First-principles data

r²SCAN predicts that K2TeO2F4 (space group I4/m) has a volume of 17 Å³ per atom.

r²SCAN gives FePd4Ag2 (space group R-3m) (remark: metallic, and in good metals electrons carry most of the heat) a bulk over shear modulus of 2.99, a longitudinal sound speed of 4.51 km/s, a transverse sound speed of 2.17 km/s, a mean sound speed of 2.44 km/s, a Debye temperature of 293 K and a minimum lattice thermal conductivity of 0.80 W/(m K).

r2SCAN+rVV10 shifted to the HSE06 gap predicts that NH4Sb(PO4)F·H2O (space group P-1) has an onset of direct absorption at 1 per μm of 5.65 eV, a calculated onset above band gap of 0.21 eV, an onset of direct absorption at 10 per μm of 5.72 eV, a direct absorption at 589 nm of 0.00 per μm and an efficiency of an ideal solar cell 0.5 μm thick by direct absorption of 0.0 %.

r2SCAN+U predicts that Rb2CeCrO4 (space group P-3m1) has a formation energy of -2.3 eV per atom.